BN (F-43m), B on N's site, charge +3, spin 1/2, about C1 symmetry, nucleus: N with 4 B at 1.55 to 1.58 Å, 2.02 Å from the atom with the most spin by r²SCAN on HSE06 geometries (remark: this charge is never the stable one; in a test radical the isotropic part was over 25% off the all-electron value) → ¹⁴N isotropic hyperfine coupling constant 33.3 MHz, dipolar hyperfine coupling T of ¹⁴N (A∥ = A_iso + 2T) 6.68 MHz
amorphous 2:3:1 indium-gallium-zinc oxide, Ga atom (neighbours O at 1.82, 1.83, 1.85 and 1.93 Å; nearest metal In at 3.03 Å; 2.91 Å from the defect) at interstitial H (charge +1; as a hydroxyl; nearest metals Ga at 2.4 Å, Ga at 2.5 Å, Ga at 2.9 Å, Ga at 2.9 Å and In at 3.4 Å) by LAK on r²SCAN geometries (remark: such values missed their lab check; a learned potential made the glass) → ⁷¹Ga quadrupolar coupling constant C_Q 19.2 MHz, ηQ 0.17
zircon-type HfSiO4, La atom occupying a Hf lattice site (La_Hf), charge 0, spin 1/2, about C1 symmetry, nucleus: La with 8 O at 2.30 to 2.48 Å, part of the defect, 4.85 Å from the atom with the most spin by DD-PBE0 on HSE06 geometries (remark: the defect's images may have set the spin's place) → atomic spin population (Voronoi partitioning) 0.004 electrons
silicon monovacancy near the interface of Si2N2O with the (001) face of silicon, 2.3 Å into the Si from interface 1, at a site bonded to 4 Si, Fermi level at the VBM of Si, against Si by HSE (remark: one site in one model; includes a wider rearrangement of the stack; not checked against measurements) → formation energy (q = 0) 2.97 eV
zinc-containing Σ = 5 (001) twist boundary in face-centred cubic Ir, substituting for Ir, 2.71 solute atoms per nm² by LAK + Landauer transport (remark: the same calculation in r2SCAN missed its lab check on pure metals' clean boundaries; may not be converged) → impurity-induced excess boundary resistance (resistance × area) 0.222 fΩ m², area-normalized resistance 0.845 fΩ m², mean reflection coefficient for electrons 62.7 %, conductance per area from the Landauer formula 0.7421 ×10¹⁵ S/m²
alpha-Ge, substitutional N complexed with a lattice vacancy (N_Ge–Vac_Ge), at the measured lattice, charge -2, spin 1/2, about Cs symmetry, nucleus: Ge with 4 Ge at 2.46 to 2.53 Å, 2.53 Å from the atom with the most spin, mean of 2 alike by PBEsol on HSE06 geometries (remark: probably depends on the cell's size; sensitive to the k-mesh) → atomic spin population (Voronoi partitioning) 0.057 electrons
Si(111), with one H on each top Si atom, after 5.2 exchanges per nm² of H for F, one impact of a neutral 50 eV Ar atom, incident along the normal, on a line that passes 1.28 Å from F 1.6 Å above the top and 1.25 Å from Si 0.1 Å below the top, slab at 0 K, depths below the host's highest atom, negative above it by r²SCAN molecular dynamics (remark: one trajectory, not a mean) → projectile's kinetic energy 0.8 fs into the simulation 50.01 eV, projectile's kinetic energy 5 fs into the simulation 49.91 eV, projectile's kinetic energy 9.2 fs into the simulation 48.90 eV, projectile's kinetic energy 13.4 fs into the simulation 44.45 eV, projectile's kinetic energy 17.8 fs into the simulation 38.99 eV, projectile's kinetic energy 22.5 fs into the simulation 37.70 eV
fluorinated monoclinic HfO2(-111) surface with 18.3 F atoms per nm², one impact of a neutral 25 eV Ne atom, incident along the normal, aimed at a point 0.1 Å from the highest Hf atom, on a line that passes 0.54 Å from F 1.8 Å above the top and 0.10 Å from Hf at the top, slab at 0 K, at the moment of the greatest force on the projectile by RPBE on r²SCAN geometries (remark: not checked against measurements; one trajectory, not a mean) → system potential energy measured from that of the unperturbed target and the free projectile 10.92 eV
indium zinc oxide (amorphous, 1 In per 2 Zn), Zn atom (bonded to 4 O; 3.53 Å from the defect) at interstitial H (charge -1; as a hydroxyl; nearest metals Zn at 2.4 Å, Zn at 2.5 Å, Zn at 2.5 Å, Zn at 2.5 Å and In at 3.1 Å) by HSE06 on r²SCAN geometries (remark: such values missed their lab check; a learned potential made the glass; it may ionize in a larger cell; metals trap two of the electrons, and in HSE06 such forms are almost never as stable as charge +1; includes a lasting rearrangement of the glass) → C_Q(⁶⁷Zn) 24.8 MHz
Rh (Fm-3m), interstitial O paired with Cl substituting for Rh, 108-site supercell, 4.24 Å apart, sharing 1 host neighbour, O beside 4 Rh by PBEsol on rescaled r²SCAN geometries (remark: not checked against measurements; the interaction reaches far, so further shells and periodic images may matter) → binding energy Eb (positive values indicate an attractive interaction) 0.151 eV
the gas-phase protolysis Mo(CH2CHCH2)4 + HI → Mo(CH2CHCH2)3I + CH3CHCH2 by ωB97X-D3(BJ) → d(Mo–I) of the new bond in the first product 2.72 angstrom, Mayer bond order between the newly bonded Mo and I atoms in the first product 1.07, Hirshfeld charge q(Mo) in the first product 0.51 e, length of the new hydrogen–carbon bond in the second reaction product 1.10 angstrom, Mayer bond order (MBO) of the newly formed H–C bond in the second product 0.96
bare TiN(100), Hf atom (bonded to 10 C and 2 Cl) of intact adsorbed HfCp2Cl2, coverage 0.86 per nm² by RPBE ΔSCF on r²SCAN+rVV10 geometries (remark: its lab check passed, but had no case like this; its calibration, in a metal, may not carry over; a charge-transfer final state, so the main line may lie higher; less sure for a transition metal in a compound) → BE(Hf 4f7/2) relative to the Fermi edge with single-line experimental calibration 15.68 eV